HfCuScS4 (space group Imma)
functional: GGA-PBEsol
formation energy: -1.5 eV per atom

CuLu3O6 (space group P-1)
functional: HSE
formation energy: -2.9 eV per atom

BSi2As (space group I-42d)
functional: r²SCAN
formation energy: -0.1 eV per atom

CrReB2 (space group Amm2)
functional: SOGGA11
formation energy: -0.3 eV per atom

C4O6 (space group P21/c)
functional: rVV10
formation energy: -0.8 eV per atom

InAg7 (space group Fm-3m)
functional: GGA-PBEsol
formation energy: 0.0 eV per atom

Mg2InRu3Ir3Sn3 (space group Imm2)
functional: GGA-PBEsol
formation energy: -0.2 eV per atom

Al5N4Sb (space group I-4m2)
functional: GGA-PBEsol
formation energy: -1.0 eV per atom

In3SbP3As (space group Amm2)
functional: r²SCAN
formation energy: -0.1 eV per atom

ordered CGe0.5Si3.5 (space group R3m)
functional: PBEsol+SOC
remark: doubtful: it includes the strain energy of another functional's geometry
formation energy: 0.3 eV per atom

ordered MnAs3.5P0.5 (space group P1)
functional: GGA-PBEsol
formation energy: -0.1 eV per atom

AuLaOS (space group Cmme)
functional: LDA
formation energy: -2.2 eV per atom

Cd4Mg3S5Se2 (space group R3m)
functional: MACE-MPA-0 (machine-learned potential)
formation energy: -0.9 eV per atom

AgNiZr2 (space group Fm-3m)
functional: RPA@r2SCAN
formation energy: -0.1 eV per atom

Mn2EuSb2 (space group P-3m1)
functional: r²SCAN
remark: not the ground state; doubtful
formation energy: -0.6 eV per atom

Zr5Ru3 (space group P4/mmm)
functional: GGA-PBEsol
formation energy: -0.5 eV per atom